Simulation summary

Mo diffusion along the coincidence interface of Ru(0001) with Ta-terminated WC-type TaN(0001), matched at 16:13 surface cells, rotated by 13.9°, TaN strained by 2.2% and 2.2%; r²SCAN (remark: this method missed its lab check; an idealized interface; metastable, as the host can rebuild around the defect); energy of substitutional Mo paired with an Ru-site vacancy, relative to the lowest-energy Mo state there: 1.38 eV